Calculated properties

compound  symmetry  system  theory  volume [Å³/atom]
CrSBr  Pmmn  no spin  optB88-vdW  18.8
monoclinic Nb3VC2N2  Cm  -  PET-OMat-S (machine-learned potential)  10.9
rhombohedral ordered Sn0.2Si0.8C  R3m  +3% biaxial strain in the (0001) plane  DFT-PBEsol  12.0
rhombohedral Mn3PO7  R3m  -  PBE+U  12.3
rhombohedral In4GaP3Sb2  R3m  -4.5% biaxial strain in the (11-20) plane  SevenNet-0 (machine-learned potential)  28.0
monoclinic ordered NiGe0.125Si0.875  Cm  +0.8% biaxial strain in the (001) plane  DFT-PBEsol  12.1
PbSb2O6-type nickel antimonate  -  -  DFT-PBEsol  11.3
PdCo5  P-6m2  +1.2% biaxial strain in the (11-20) plane  MEAM (force field)  12.0